Simulation summary

Calculations on a C atom (in C7H9O2Si; bonded to 3 H and O) of the adsorbed product of the step O-SiPh(OMe)2* + H2O → O-SiPh(OH)(OMe)* + MeOH (earlier: SiPh(OMe)3 binds at O-H and loses OMe as MeOH) on OH-terminated α-cristobalite SiO2(101) bearing 4.9 single Si–OH groups per square nanometer (θ = 0.61 nm⁻²) with HSE06 ΔSCF on r²SCAN+rVV10 geometries (remark: not checked against measurements; the product may have lower forms) yield a core-level C 1s binding-energy shift (relative to C bonded to 3 H and O in gaseous SiPh(OMe)3) of -0.18 eV.

With PBEsol ΔSCF on r²SCAN+rVV10 geometries, we obtain for a C atom (in CH3; bonded to 3 H, and to 3 Ru of the surface) of reacted AlHMe2 (split into CH4Al (on O and Ru) and CH3 (on Ru)) on Ru(0001) slab with an ordered (2×2) overlayer of O adatoms in threefold hcp positions (¼ monolayer) (θ = 0.99 nm⁻²) (remark: not checked against measurements; other products may be lower) a core-level C 1s binding-energy shift (relative to C bonded to 3 H and Al in gaseous AlHMe2, after adding the adsorbate-free surface's work function) of -0.41 eV.

With r²SCAN ΔSCF on r²SCAN+rVV10 geometries, we obtain for a C atom (in C11H24HfN3; bonded to 3 H and N; one of 6 alike) of reacted HfCp(NMe2)3 (split into C9H17HfN2 (on O) and C2H7N (with H from the slab, with no bond to the surface)) on amorphous HfO2 with 6.7 OH per nm² (coverage 0.84 per nm²) (remark: not checked against measurements; one small patch, and a learned potential made the glass; other products may be lower) a C 1s core-level shift relative to C bonded to 3 H and one N in gas-phase CpHf(NMe2)3 of -1.40 eV, an initial-state C 1s binding-energy shift vs. C bound to 3 H and N in gas-phase CpHf(NMe2)3 of -0.55 eV and a final-state (relaxation) contribution to the C 1s binding-energy shift vs C bound to 3 H and one N in gaseous CpHf(NMe2)3 of -0.85 eV.